compound, case, functional, remark, "ΔE_ZPE for the reaction, from isolated reactants to product [eV]"
"(2×1) Si(100) with F on every dimer atom, one each", "etch step (*Ge)(*Si)(*SiF)SiF + F(g) → Si-F-Si, with the radical bridging the two atoms whose bond has parted (F• breaking the Si-Si dimer bond; Ge in place of one of the site's Si neighbours), simulation cell with a 1.18 nm² cross-section parallel to the surface", r2SCAN+rVV10, its electronic state is in doubt, 0.07
"Si0.5Ge0.5(100)-(2×1), with one Cl on each dimer atom", "etch step (*Ge)(*Si)GeCl2 + Cl(g) → (*Ge)GeCl3 + *Si• (Cl• breaking the Ge-Si back bond, from the Ge side; once the site has reacted with 1 Cl2), at a site where one Ge atom starts bonded to Cl at 2.18, Cl at 2.27, Si at 2.44, Ge at 2.53 Å, 1.22 nm² cell", r2SCAN+rVV10, includes the strain of a crowded layer; one random arrangement of the alloy; the path was followed in a higher electronic state; without the halogen atom's spin-orbit coupling, 0.04